{"compound": "Mg8RhBi2", "space_group": "C2/m", "method": "DFT-r2SCAN", "first-neighbor distance r(Mg–Rh) [Å]": 2.63, "first-neighbor distance r(Mg–Bi) [Å]": 2.98}
{"compound": "monoclinic Ce2PrPm3N6", "space_group": "C2/m", "method": "DFT-r2SCAN", "first-neighbor distance r(Ce–N) [Å]": 2.51, "first-neighbor distance r(Pm–N) [Å]": 2.51, "first-neighbor distance r(Pr–N) [Å]": 2.59}
{"compound": "tetragonal Sc5P4Se", "space_group": "I4/m", "method": "DFT-r2SCAN", "first-neighbor distance r(Sc–P) [Å]": 2.61, "first-neighbor distance r(Sc–Se) [Å]": 2.67}
{"compound": "monoclinic Sn4As3Se", "space_group": "C2/m", "method": "r2SCAN+rVV10", "first-neighbor distance r(Sn–As) [Å]": 2.85, "first-neighbor distance r(Sn–Se) [Å]": 2.94}
{"compound": "monoclinic CaCdI4", "space_group": "C2/m", "method": "r2SCAN+rVV10", "first-neighbor distance r(Cd–I) [Å]": 3.01, "first-neighbor distance r(Ca–I) [Å]": 3.10}
{"compound": "MnSb2O6", "space_group": "C2/m", "method": "r2SCAN+U", "first-neighbor distance r(Sb–O) [Å]": 1.88, "first-neighbor distance r(Mn–O) [Å]": 2.02}
{"compound": "monoclinic Cs2KTl3Cl6", "space_group": "C2/m", "method": "r2SCAN+rVV10", "first-neighbor distance r(Tl–Cl) [Å]": 2.95, "first-neighbor distance r(K–Cl) [Å]": 3.04, "first-neighbor distance r(Cs–Cl) [Å]": 3.39}
{"compound": "monoclinic ordered NaMg0.5Zn0.5F3", "space_group": "P21/c", "method": "DFT-r2SCAN", "first-neighbor distance r(Mg–F) [Å]": 1.98, "first-neighbor distance r(Zn–F) [Å]": 2.03, "first-neighbor distance r(Na–F) [Å]": 2.27}
{"compound": "orthorhombic Ca3AgP", "space_group": "Pnma", "method": "r2SCAN+rVV10", "first-neighbor distance r(Ca–P) [Å]": 2.89, "first-neighbor distance r(Ca–Ag) [Å]": 3.02}
{"compound": "Ba5Ag", "space_group": "P4/mmm", "method": "DFT-r2SCAN", "first-neighbor distance r(Ba–Ag) [Å]": 3.57, "shortest Ba–Ba distance [Å]": 3.85}
{"compound": "hexagonal Mg14ZnSn", "space_group": "P-6m2", "method": "DFT-r2SCAN", "first-neighbor distance r(Mg–Zn) [Å]": 3.08, "shortest Mg–Mg distance [Å]": 3.09, "first-neighbor distance r(Mg–Sn) [Å]": 3.14}
{"compound": "triclinic C7H7BrN2O", "space_group": "P-1", "method": "r2SCAN+rVV10", "first-neighbor distance r(H–N) [Å]": 1.04, "first-neighbor distance r(C–H) [Å]": 1.08, "first-neighbor distance r(C–O) [Å]": 1.21, "first-neighbor distance r(C–N) [Å]": 1.35, "first-neighbor distance r(H–Br) [Å]": 2.21}
{"compound": "triclinic ZnAu2(CN)8·8H2O", "space_group": "P-1", "method": "r2SCAN+rVV10", "first-neighbor distance r(O–H) [Å]": 0.97, "first-neighbor distance r(C–N) [Å]": 1.15, "first-neighbor distance r(Au–C) [Å]": 1.99, "first-neighbor distance r(Zn–O) [Å]": 2.07}
{"compound": "monoclinic Ti2RuS4", "space_group": "C2/m", "method": "DFT-r2SCAN", "first-neighbor distance r(Ru–S) [Å]": 2.38, "first-neighbor distance r(Ti–S) [Å]": 2.42}
{"compound": "triclinic C5H5CoN5O3", "space_group": "P-1", "method": "r2SCAN+rVV10", "first-neighbor distance r(O–H) [Å]": 0.98, "first-neighbor distance r(C–H) [Å]": 1.08, "shortest N–N distance [Å]": 1.15, "first-neighbor distance r(C–O) [Å]": 1.24, "first-neighbor distance r(C–N) [Å]": 1.33, "first-neighbor distance r(Co–N) [Å]": 2.08}
{"compound": "tetragonal Ba2BiCuO6", "space_group": "I4/mmm", "method": "DFT-r2SCAN", "first-neighbor distance r(Cu–O) [Å]": 1.88, "first-neighbor distance r(Bi–O) [Å]": 2.03, "first-neighbor distance r(Ba–O) [Å]": 2.85}